Calculated properties

- Ca$_2$N$_2$H (space group C2/c, monoclinic): HSE06 calculated band gap 0.00 eV
- MnIn$_2$ (space group P4/mmm, tetragonal): AM05 density of states within about 0.4 eV of the Fermi level 0.754 states/eV per atom, spin polarisation near the Fermi level -28.26 %, largest spin moment on one atom 3.038 μB
- MnIr2 (space group Cmmm), +3.6% uniaxial strain along [010]: HSE06 calculated band gap 0.00 eV
- VSn (space group I4/mmm, tetragonal): PBEsol density of states within about 0.4 eV of the Fermi level 0.722 states/eV per atom